{"formula": "Fe₅O₈", "sg": "No. 12", "xc": "r2SCAN+U", "pressure coefficient of the band gap dE_g/dP [meV/GPa]": 17.5, "computed band-gap deformation potential dE_g/d ln V [eV]": -2.46, "computed volume deformation potential of the minimum direct band gap [eV]": -1.95, "d(log moment)/d(log volume)": 0.15, "bulk modulus of elasticity [GPa]": 141}
{"formula": "Sr₂Pt₂Sn", "sg": "No. 71", "xc": "r²SCAN", "⟨q_Bader⟩(Sr) [e]": 1.36, "⟨q_Bader⟩(Pt) [e]": -1.26, "⟨q_Bader⟩(Sn) [e]": -0.22}